r²SCAN gives Pt2 Sc3(10-10) (space group P-3m1, No. 164) (3.9 Å film) a mean distance to the nearest neighbour of 2.575 Å, a distance between the film's outermost nuclei of 2.673 Å and a shortest distance between two atoms of 2.538 Å.